* Ca4Bi2Sb (I-42d, tetragonal): r2SCAN+rVV10 average Bader charge of Ca 1.37 e, average Bader charge of Bi -1.78 e, average Bader charge of Sb -1.92 e
* Hg3In2Se6 (R3, rhombohedral): r2SCAN+rVV10 average Bader charge of Hg 0.41 e, average Bader charge of In 1.14 e, average Bader charge of Se -0.58 e
* Nb2Co3Ir (P6_3/mmc, hexagonal): r2SCAN average Bader charge of Nb 1.11 e, average Bader charge of Co -0.24 e, average Bader charge of Ir -1.49 e
* Cu3MgFe2O8 (R-3m, rhombohedral): r2SCAN+U average Bader charge of Cu 1.35 e, average Bader charge of Mg 1.75 e, average Bader charge of Fe 1.84 e, average Bader charge of O -1.19 e
* Ag3SbBr2F6 (C2/m): r2SCAN average Bader charge of Ag 0.62 e, average Bader charge of Sb 3.38 e, average Bader charge of Br -0.43 e, average Bader charge of F -0.73 e
* Ru5Si3 (Pbam, orthorhombic): r2SCAN average Bader charge of Ru -0.50 e, average Bader charge of Si 0.83 e
* Sr3CoRhO6 (C2/c): r2SCAN+U average Bader charge of Sr 1.59 e, average Bader charge of Co 1.32 e, average Bader charge of Rh 1.49 e, average Bader charge of O -1.26 e
* CuAl5Te8 (P-42m): r2SCAN+rVV10 average Bader charge of Cu 0.21 e, average Bader charge of Al 1.96 e, average Bader charge of Te -1.25 e